DFT results

* tetragonal RuTiAl (space group I4mm): SevenNet-l3i5 (machine-learned potential) mean atomic volume 14.8 Å³ per atom